formula	space group	case	functional	remark	result
SnRhZr	#190	structure optimized with r2SCAN	HSE06 + Boltzmann transport with a constant mean free path	the same calculation in r2SCAN missed its lab check; so anisotropic that a polycrystal's value can lie far from the mean	295 K ordinary Hall coeff. (low field, B along a, − for electrons, + for holes) -9.18 ×10⁻¹⁰ m³/C; low-field ordinary RH (295 K, H ∥ c) -24.2 ×10⁻¹⁰ m³/C; low-field ordinary Hall constant at 295 K, averaged over field directions (positive if hole-like) -14.2 ×10⁻¹⁰ m³/C
Ni at the symmetric Σ11 (113)[1-10] tilt GB in face-centered cubic Rh	-	on Rh sites, solute coverage 2.78 atoms/nm²	r2SCAN + Landauer transport	this method missed its lab check on pure metals' clean boundaries; what a magnetic solute adds depends strongly on the functional; the functionals differ on the solute's moment; may not be converged	spin-up specific resistance 0.541 fΩ m²; specific resistance, ↓ spin channel only 0.436 fΩ m²
alpha-quartz SiO₂	-	Pd interstitial defect	r2SCAN meta-GGA	the spin is unsure; a lower state may be missing	m_loc(Pd), q = +1, PAW-sphere projection 0.84 μ_B; m_loc(Pd), q = -1, PAW-sphere projection 0.28 μ_B
HfO₂	#29	O vacancy, at the O site with 4 Hf neighbors (average distance 2.18 Å), spin moment 1 μB in the -1 charge state and 0 μB in the -2 charge state	HSE06 hybrid DFT	-	ε(−1/−2) − Ev 5.53 eV; Ec − ε(−1/−2) 0.56 eV